Computed values

r2SCAN+U run on CaNi2O4 [P2/c] finished: Ca-projected ⟨ω_ph⟩ = 222 cm-1, Ni-projected ⟨ω_ph⟩ = 306 cm-1, O-projected ⟨ω_ph⟩ = 445 cm-1